DFT results

compound; functional; remark; position of the highest occupied level relative to the bulk valence band edge [eV]; lowest unoccupied level with respect to the bulk conduction band bottom [eV]
(-122) twin grain boundary in monoclinic HfO2; r²SCAN; "from thin grains and few k-points, so it can be tenths of an eV off; the two grains' band edges are offset, which narrows the gap"; 0.04; 0.07
the (212) twin boundary in rutile TiO2; GGA-PBEsol; "from thin grains and few k-points, so it can be tenths of an eV off; the two grains' band edges are offset, which narrows the gap; may depend on the cell's size"; -0.13; 0.11
the Σ3 (22-1)/(001)[1-10] asymmetric tilt grain boundary in diamond-cubic Si; GGA-PBEsol; "from thin grains and few k-points, so it can be tenths of an eV off; the two grains' band edges are offset, which narrows the gap"; 0.10; -0.09
Σ5 (001) twist grain boundary in rock-salt MgO; GGA-PBEsol; from thin grains and few k-points, so it can be tenths of an eV off; 0.13; -0.75
Σ9 (111)/(-1-15)[1-10] asymmetric tilt grain boundary in diamond-cubic C; r²SCAN; "from thin grains and few k-points, so it can be tenths of an eV off; the two grains' band edges are offset, which narrows the gap; the boundary was relaxed in a higher electronic state"; -0.03; -2.49
(312) twin boundary in rutile SnO2; r²SCAN; "from thin grains and few k-points, so it can be tenths of an eV off; the two grains' band edges are offset, which narrows the gap; a lower structure may exist; may depend on the cell's size"; 0.49; -0.26